First-principles data

Formula & System & Method & Remark & Result \\
\hline
methyl-terminated amorphous SiO$_{2}$ with residual OH (2.8 Si-CH$_{3}$ and 1.4 OH per nm²), a model of SiOCH & reaction O-H* + Al(iBu)3 → O-Al(iBu)2* + isobutane (Al(iBu)3 = triisobutylaluminium), lateral cell area 1.45 nm², under 10 Pa of gas & transition-state theory on optB88-vdW//r2SCAN+rVV10 & r2SCAN+rVV10 missed its lab check on sticking probabilities; crowded by its periodic images; one patch of a glass that a learned potential made; the slab may have a lower form & log10 of the site-normalised net rate (s⁻¹) at 150 °C, parallel reactions not considered 4.3; log10 of the site-normalised net rate (s⁻¹) at 250 °C, parallel reactions not considered 4.2; log10 of the site-normalised net rate (s⁻¹) at 350 °C, parallel reactions not considered 4.2; log10 of the site-normalised net rate (s⁻¹) at 450 °C, parallel reactions not considered 4.1 \\
a-InGaZnO$_{4}$ cooled at a rate of 3 × 10¹² K/s & Zn atom (bonded to 4 O; 3.72 Å from the defect) at an O vacancy holding one H (charge +1; as H on metal; the missing O was bonded to 1 Ga and 2 Zn; nearest metals Ga at 1.5 Å, Zn at 2.0 Å, Zn at 2.6 Å, Ga at 2.9 Å and Ga at 2.9 Å) & HSE06 on r2SCAN geometries & such values missed their lab check; a learned potential made the glass; includes a lasting rearrangement of the glass & C_Q(⁶⁷Zn) 26.8 MHz \\